Relaxed structures from a DFT study of interstitial O near the interface of Al2O3 on Al0.25Ga0.75N(0001)

They can include metastable forms and reference structures, such as a clean host or a free molecule. Learned potentials proposed many of the starting structures, and made any amorphous part.

A periodic cell (Al142Ga112H8N150O159), relaxed in HSE06:
571
Lattice="11.037 11.47 0 -11.92 11.47 0 -0.3357 -0.4538 23.5157" pbc="T T T"
N -8.44 12.351 0.016
N 3.045 12.357 0.017
N -6.353 14.646 0.044
N 5.13 14.651 0.046
N 2.523 3.996 0.122
N -0.534 4.795 0.121
N -3.644 5.496 0.073
N 0.797 10.092 0.069
N 2.086 15.47 0.122
N -0.976 16.261 0.122
N -4.085 16.962 0.074
N 0.356 21.554 0.062
N 0.35 1.681 0.204
N 4.704 6.288 0.208
N -4.565 8.593 0.191
N 6.913 8.594 0.192
N -7.542 9.325 0.245
N -0.09 13.152 0.208
N -3.204 13.865 0.161
N 8.276 13.871 0.16
N 4.261 17.76 0.211
N 1.729 7.082 0.286
N -1.444 7.845 0.331
N 3.941 9.329 0.257
N -2.368 10.922 0.335
N 9.107 10.923 0.331
N -5.393 11.632 0.322
N 6.088 11.635 0.324
N 1.285 18.549 0.287
N -1.89 19.313 0.341
Al -6.757 12.925 0.727
Al 4.727 12.93 0.731
Ga -9.744 13.647 0.726
Ga 1.737 13.65 0.727
Ga -4.581 15.186 0.691
Ga 6.901 15.19 0.692
Ga -1.007 3.005 0.756
Ga 1.217 5.254 0.807
Ga -1.915 6.001 0.811
Ga -4.947 6.765 0.785
Al 3.481 7.573 0.85
Ga -8.92 10.62 0.759
Ga 2.562 10.625 0.762
Ga -0.526 11.34 0.814
Ga -1.451 14.473 0.758
Ga -7.608 15.933 0.769
Ga 3.874 15.934 0.774
Ga 0.774 16.722 0.809
Ga -2.357 17.467 0.814
Ga -5.388 18.233 0.783
Ga -0.969 22.806 0.806
Ga 0.35 8.353 0.857
Ga -2.819 9.094 0.903
Ga 8.657 9.096 0.905
Al -5.826 9.835 0.859
Al 5.658 9.837 0.865
Al -3.646 12.186 0.887
Al 7.836 12.19 0.885
Al 3.036 19.044 0.851
Ga -0.094 19.821 0.857
N -0.97 2.971 2.709
N 4.307 4.491 2.728
N -4.965 6.8 2.739
N 6.515 6.799 2.738
N 3.391 7.562 2.737
N -5.829 9.891 2.747
N -8.935 10.668 2.721
N 2.544 10.671 2.723
N 10.942 11.371 2.75
N -6.758 12.864 2.673
N 4.721 12.866 2.676
N -9.774 13.64 2.701
N 1.705 13.641 2.702
N -1.413 14.439 2.711
N -4.531 15.195 2.69
N 6.948 15.198 2.692
N 3.866 15.962 2.732
N 2.949 19.031 2.737
N 1.232 5.303 2.76
N -1.875 6.015 2.766
N 0.385 8.309 2.797
N -2.763 9.091 2.819
N 8.716 9.092 2.82
N 5.651 9.892 2.751
N -0.537 11.372 2.756
N -3.687 12.152 2.764
N 7.792 12.155 2.763
N 0.79 16.772 2.761
N -2.317 17.482 2.767
N -0.056 19.777 2.797
Ga 2.542 3.976 3.345
Ga -7.619 9.367 3.349
Ga 3.86 9.368 3.348
Al -5.427 11.653 3.338
Al 6.053 11.655 3.339
Al -8.485 12.401 3.336
Al 2.994 12.403 3.338
Ga -6.29 14.663 3.32
Ga 5.189 14.665 3.323
Ga 2.1 15.447 3.348
Ga 0.358 1.698 3.353
Ga -0.536 4.749 3.381
Ga -3.655 5.505 3.36
Ga 4.745 6.284 3.353
Al 1.675 7.045 3.376
Ga -1.418 7.807 3.385
Ga -4.535 8.58 3.406
Ga 6.944 8.579 3.406
Ga 0.802 10.117 3.4
Ga -2.323 10.89 3.395
Ga 9.157 10.891 3.393
Ga -0.083 13.169 3.358
Ga -3.194 13.946 3.355
Ga 8.286 13.948 3.354
Ga -0.978 16.217 3.383
Ga -4.097 16.972 3.359
Ga 4.303 17.755 3.356
Al 1.233 18.515 3.377
Ga -1.86 19.276 3.383
Ga 0.36 21.586 3.397
N -5.403 11.65 5.24
N 6.075 11.651 5.239
N 0.309 1.724 5.311
N -2.7 2.479 5.312
N 2.54 3.978 5.297
N -0.555 4.709 5.341
N -3.672 5.546 5.313
N -6.688 6.316 5.313
N 4.79 6.316 5.31
N 1.661 7.037 5.275
N -1.448 7.84 5.336
N -7.643 9.389 5.3
N 3.834 9.389 5.299
N -10.657 10.129 5.342
N 0.821 10.129 5.345
N -2.31 10.84 5.348
N 9.169 10.841 5.345
N -8.519 12.368 5.254
N 2.957 12.37 5.256
N -0.133 13.194 5.315
N -3.141 13.947 5.315
N -6.28 14.685 5.279
N 5.198 14.686 5.282
N 2.098 15.448 5.299
N -0.996 16.178 5.342
N -4.113 17.015 5.312
N 1.22 18.507 5.275
N -1.889 19.308 5.333
N -4.495 8.564 5.357
N 6.984 8.563 5.356
Ga 2.094 2.194 5.942
Al -0.978 2.96 5.943
Ga -4.067 3.736 5.916
Ga 4.316 4.508 5.89
Ga 1.219 5.255 5.948
Ga -1.878 6.028 5.922
Al -4.952 6.808 5.911
Al 6.526 6.807 5.908
Ga -8.053 7.584 5.917
Ga 3.425 7.583 5.914
Ga 0.344 8.329 5.936
Al -2.749 9.087 5.932
Al 8.731 9.087 5.928
Ga -5.85 9.87 5.914
Ga 5.628 9.87 5.911
Al -8.931 10.634 5.923
Al 2.547 10.634 5.924
Ga -3.638 12.152 5.924
Ga 7.84 12.153 5.921
Ga -6.748 12.901 5.899
Ga 4.729 12.9 5.899
Ga 1.651 13.666 5.948
Al -1.419 14.43 5.948
Ga -4.509 15.204 5.916
Ga 3.873 15.978 5.893
Ga -2.319 17.496 5.922
Ga -0.098 19.799 5.935
Ga -0.092 -0.079 5.959
Ga -0.535 11.391 5.963
Ga 0.778 16.726 5.951
N 4.271 4.499 7.831
N -4.946 6.81 7.8
N 6.533 6.81 7.795
N -2.728 9.102 7.83
N 8.752 9.102 7.824
N -8.912 10.612 7.824
N 2.565 10.611 7.825
N 4.716 12.917 7.85
N 3.826 15.969 7.836
N -0.056 -0.046 7.916
N 2.059 2.233 7.919
N -0.98 2.91 7.854
N -4.042 3.704 7.869
N 1.251 5.229 7.925
N -1.862 6.015 7.864
N -8.045 7.628 7.869
N 3.432 7.625 7.867
N 0.347 8.318 7.886
N -5.892 9.88 7.862
N 5.584 9.879 7.858
N -0.5 11.423 7.921
N -3.636 12.18 7.884
N 7.841 12.18 7.879
N -6.76 12.92 7.851
N 1.615 13.705 7.926
N -1.421 14.38 7.859
N -4.483 15.173 7.868
N 0.81 16.703 7.924
N -2.301 17.483 7.863
N -0.093 19.79 7.882
Ga -6.721 6.302 8.415
Ga 4.759 6.302 8.413
Ga -4.519 8.621 8.441
Ga 6.96 8.621 8.433
Ga -6.292 14.709 8.438
Ga 5.185 14.706 8.434
Al 0.331 1.696 8.535
Al -2.729 2.453 8.455
Al 2.573 3.974 8.476
Ga -0.571 4.722 8.502
Ga -3.639 5.526 8.468
Ga 1.68 7.056 8.505
Ga -1.422 7.797 8.504
Al -7.621 9.384 8.467
Al 3.856 9.382 8.465
Ga -10.669 10.097 8.534
Ga 0.807 10.098 8.534
Ga -2.285 10.89 8.5
Ga 9.194 10.891 8.489
Ga -5.419 11.667 8.5
Ga 6.059 11.665 8.497
Ga -8.524 12.396 8.506
Ga 2.951 12.397 8.509
Al -0.112 13.164 8.544
Al -3.171 13.924 8.457
Al 2.126 15.45 8.487
Ga -1.008 16.194 8.51
Ga -4.079 16.996 8.464
Ga 1.237 18.529 8.508
Ga -1.861 19.266 8.501
N -2.698 2.474 10.338
N -6.707 6.281 10.336
N 4.773 6.284 10.334
N -3.143 13.947 10.34
N 2.656 3.986 10.388
N -3.668 5.538 10.419
N -4.54 8.701 10.379
N 6.94 8.704 10.367
N -7.62 9.425 10.365
N 3.854 9.418 10.362
N -2.263 10.888 10.449
N 9.218 10.891 10.434
N -6.313 14.745 10.376
N 5.166 14.737 10.368
N 2.207 15.467 10.4
N -4.108 17.011 10.41
N -1.855 19.232 10.447
N 0.309 1.695 10.484
N -0.601 4.705 10.473
N 1.697 7.032 10.479
N -1.417 7.763 10.451
N -10.626 10.05 10.498
N 0.849 10.046 10.5
N -5.455 11.683 10.462
N 6.022 11.678 10.458
N -8.549 12.369 10.476
N 2.921 12.368 10.478
N -0.138 13.155 10.495
N -1.035 16.174 10.478
N 1.259 18.516 10.476
Ga -4.072 3.715 10.915
Ga 1.237 5.204 10.889
Ga -4.511 15.193 10.918
Ga 0.796 16.7 10.93
Al -1.018 2.939 11.037
Al 4.387 4.567 10.984
Ga -4.974 6.87 10.965
Ga 6.51 6.872 10.957
Ga -7.979 7.608 10.966
Ga 3.499 7.602 10.969
Ga -2.729 9.112 11
Ga 8.752 9.114 10.984
Al -5.883 9.917 10.988
Al 5.595 9.912 10.984
Ga 7.844 12.161 11.049
Ga -6.793 12.989 11.024
Ga 4.681 12.981 11.018
Al -1.462 14.409 11.04
Al 3.949 16.028 10.974
Ga 2.089 2.237 11.06
Ga 0.341 8.257 11.14
Al -8.924 10.609 11.107
Al 2.552 10.604 11.103
Ga -3.635 12.166 11.053
Ga 1.64 13.715 11.068
Ga -1.939 6.013 11.168
Ga -11.975 11.303 11.159
Ga -0.498 11.291 11.183
Ga -2.377 17.481 11.165
Ga -0.1 19.727 11.152
H -3.599 12.197 12.594
H 7.886 12.184 12.589
O 1.16 4.99 12.719
O -4.873 7.345 12.737
O 6.612 7.365 12.719
O -6.135 9.926 12.732
O 5.328 9.914 12.724
O 6.904 14.818 12.746
O 4.341 16.212 12.737
O 0.694 16.562 12.749
O -7.557 7.498 12.763
O 3.886 7.481 12.771
O -2.404 8.959 12.823
O -7.17 13.494 12.848
O 4.3 13.472 12.839
O -4.577 14.846 12.755
O -7.179 16.231 12.751
O -2.839 20.453 12.805
O -1.064 2.98 12.864
O -8.877 10.802 12.902
O 2.587 10.779 12.9
O -1.522 14.454 12.862
O 1.888 2.431 12.987
O -2.469 6.112 13.004
O 0.239 7.871 13.041
O -0.238 10.725 12.991
O 1.435 13.948 12.984
O -2.938 17.574 12.988
O -0.676 22.252 12.969
O -0.221 19.38 13.051
Al -3.746 19.14 13.547
Al -3.309 7.645 13.558
Al 5.264 14.822 13.624
Al -6.219 14.856 13.628
Al -2.709 2.843 13.745
Al 0.521 3.559 13.665
Al -6.139 8.32 13.699
Al 5.331 8.301 13.691
Al 0.051 15.114 13.652
Al 3.621 17.506 13.743
Al 4.003 6.042 13.796
Al 0.844 6.372 13.782
Al 4.162 10.741 13.832
Al -7.31 10.751 13.835
Al -3.156 14.318 13.752
Al -0.895 9.188 13.944
Al 0.374 17.927 13.945
Al -1.314 20.731 13.891
Al -8.582 13.641 13.981
Al 2.879 13.627 13.969
Al 1.15 11.128 14.187
Al -10.326 11.188 14.187
O -0.846 16.718 14.544
O -0.359 5.363 14.599
O 2.419 6.17 14.648
O -3.214 12.744 14.624
O 8.267 12.746 14.621
O 2.071 17.548 14.593
Al -2.137 5.705 14.79
O -4.502 8.563 14.758
O 6.955 8.574 14.751
O -6.361 11.875 14.824
O 5.125 11.859 14.817
O 3.739 14.956 14.845
Al -2.62 17.164 14.766
O -6.384 6.779 14.946
O 5.121 6.775 14.908
O -7.215 9.323 14.874
O 4.24 9.307 14.862
O -7.756 15.001 14.851
O -2.443 3.955 15.044
O -1.877 7.601 14.986
O 2.68 12.14 14.975
O -8.802 12.166 14.988
O -2.438 19.037 14.965
O 0.445 0.826 15.056
O 0.757 9.62 15.117
O -1.988 10.193 15.118
O 9.489 10.193 15.094
O 0.026 12.226 15.097
O -5.217 14.377 15.085
O 6.272 14.372 15.085
O -2.894 15.41 15.079
O 0.305 21.159 15.088
Al -1.735 11.914 15.262
Al 9.74 11.915 15.263
O 0.854 3.362 15.401
Al 6.624 12.546 15.435
Al -4.858 12.552 15.436
O 0.382 14.781 15.384
O -3.95 5.85 15.529
O -4.391 17.299 15.598
Al -3.454 9.54 15.841
Al 8.019 9.539 15.825
O 0.067 18.659 15.777
Al -4.947 7.243 16.014
Al 6.518 7.242 16.008
Al -3.961 4.135 16.177
Al -4.429 15.59 16.21
Al -0.638 16.097 16.246
Al -0.111 4.742 16.328
Al 4.092 12.205 16.349
Al 2.193 17.83 16.309
Al 2.363 6.343 16.419
O -4.194 11.005 16.411
O 7.299 11.012 16.406
Al -7.386 12.232 16.359
Al 0.558 1.933 16.555
Al 4.034 9.021 16.551
Al -7.403 9.062 16.572
Al 0.132 13.374 16.561
Al -7.564 15.324 16.597
Al 3.945 15.278 16.585
O 2.522 8.093 16.733
O 0.453 17.561 16.654
Al 0.503 20.38 16.652
O -1.157 1.281 16.785
O -1.726 5.689 16.818
O -8.845 8.06 16.765
Al 0.996 9.097 16.772
O -1.6 12.782 16.771
O -2.063 17.171 16.82
O 0.746 6.144 16.87
Al -1.82 7.468 16.907
Al -2.302 18.948 16.872
O -3.475 8.171 16.977
O -5.742 12.811 17.037
O 5.724 12.794 17.033
O -3.954 19.65 16.983
O -8.092 13.729 17.141
O 3.382 13.703 17.141
O 5.304 7.934 17.223
O -6.129 7.964 17.236
O 5.502 15.873 17.231
O 3.272 5.109 17.292
O -0.666 8.775 17.302
O 3.959 10.65 17.299
O -7.496 10.679 17.316
O -5.988 15.854 17.258
O 2.841 16.533 17.28
O -1.184 20.268 17.309
O -0.198 3.412 17.553
O -0.605 14.896 17.565
O -2.978 3.704 17.666
O -3.394 15.195 17.674
Al 6.737 11.748 17.929
Al -4.745 11.751 17.932
Al -1.86 2.384 17.952
O -10.394 12.79 17.987
O 1.076 12.79 18.011
Al -2.301 13.855 17.965
O -9.956 9.732 18.288
O 1.567 9.797 18.363
Al -2.397 5.244 18.558
O -3.42 12.574 18.647
Al -2.827 16.726 18.579
O 8.051 12.576 18.652
Al -8.677 13.687 18.809
Al 2.829 13.696 18.821
O -1.75 7.115 18.862
Al 5.063 7.578 18.946
O -2.219 18.537 18.868
Al -6.413 7.593 18.951
Al -1.196 9.206 18.976
Al -10.385 11.336 19.042
Al -1.636 20.719 18.964
O -5.562 10.71 19.102
O 5.907 10.701 19.086
Al 1.085 11.375 19.108
Al -6.038 16.004 19.077
Al 5.444 16.018 19.05
O 2.098 3.587 19.216
Al 2.923 5.213 19.248
O -2.791 10.017 19.221
O 8.685 10.028 19.243
Al -7.379 10.571 19.231
Al 4.088 10.562 19.215
O -0.631 10.921 19.184
O 1.668 15.058 19.223
Al 2.478 16.689 19.245
O -1.072 22.415 19.184
Al 0.272 3.369 19.34
O 4.644 5.915 19.31
O -7.74 8.738 19.273
O 3.74 8.727 19.271
O 4.194 17.396 19.283
O 1.189 18.016 19.279
O 1.681 6.558 19.364
Al -0.157 14.83 19.354
O -0.928 2.073 19.486
O -0.839 4.845 19.497
Al 1.943 8.362 19.531
O -8.533 11.971 19.461
O 2.96 11.988 19.479
O -1.355 13.529 19.481
O -7.148 14.652 19.544
O 4.342 14.668 19.53
O -1.272 16.301 19.526
Al 1.482 19.832 19.483
O -3.956 5.12 19.575
Al -2.071 11.858 19.572
Al 9.406 11.874 19.578
O -4.394 16.574 19.587
Al -0.187 6.572 19.698
Al -4.364 9.602 19.737
Al 7.107 9.6 19.732
Al -0.666 18.049 19.734
O -4.99 8.016 19.821
O 6.484 8.012 19.814
O 0.116 8.426 19.96
O -0.353 19.892 19.957
O -10.33 11.082 20.999
O 1.142 11.119 21.022
O 0.537 3.532 21.222
O 3.038 5.029 21.177
O -7.501 10.523 21.197
O 3.981 10.524 21.195
O -5.218 13.465 21.23
O 6.266 13.477 21.228
O 0.103 14.99 21.231
O 2.585 16.525 21.169
O -9.443 8.548 21.319
O 2.042 8.584 21.35
O -2.636 11.996 21.294
O 8.842 12.001 21.301
O -8.535 13.655 21.427
O 2.961 13.674 21.428
Al -6.711 14.314 21.421
Al 4.778 14.327 21.423
O -6.139 16.141 21.423
O 5.336 16.154 21.421
O -2.554 3.769 21.482
Al -3.9 5.045 21.517
O -0.675 6.286 21.46
O -4.244 9.671 21.505
O 7.223 9.671 21.503
Al -8.757 11.829 21.545
O -2.995 15.227 21.486
Al -4.341 16.507 21.521
O -1.125 17.754 21.483
O -3.47 6.841 21.611
O -6.665 7.551 21.599
O 4.812 7.551 21.605
O -1.46 9.195 21.63
Al 0.471 9.514 21.634
Al 2.74 11.841 21.55
O -3.918 18.307 21.616
O -1.909 20.66 21.64
Al 0.027 20.968 21.624
Al -0.896 4.465 21.721
Al -1.338 15.924 21.721
Al 2.23 3.547 21.753
Al -4.864 7.99 21.764
Al 6.611 7.989 21.762
Al -3.603 13.503 21.783
Al 7.881 13.511 21.781
Al 1.796 15.027 21.755
Al 4.458 5.805 21.855
Al -7.829 8.908 21.89
Al 3.663 8.918 21.906
Al 4.013 17.282 21.863
Al -1.86 7.458 22.02
Al -2.735 10.393 22.032
Al 8.737 10.392 22.026
Al -2.314 18.93 22.033
H 0.006 1.208 22.701
H -0.432 12.678 22.704
H 1.363 6.653 22.783
H -5.7 11.159 22.814
H 5.781 11.159 22.816
H 0.921 18.12 22.784
